Simulation summary

The Mn-Si pair (Mn_{Ga}–Si_{Ga}) in wurtzite GaN (P63mc) (charge +1, spin 2, about Cs symmetry, nucleus: Mn with 4 N at 1.94 to 2.09 Å, part of the defect and with the most spin) was studied in PBEsol on HSE06 geometries (remark: not checked against measurements), where its e²Qq/h (⁵⁵Mn) equals 36.4 MHz.